Sc₅As₄Te [Immm, no. 71] by BEEF-vdW -> E_form -1.30 eV/atom
Ir₇Ge₂Si₂ [P3m1, no. 156] by r2SCAN -> unit-cell edge length a 4.070 Å, c-axis lattice parameter 11.65 Å, density ρ 15.37 g/cm^3, avg. NN distance r_NN 2.447 Å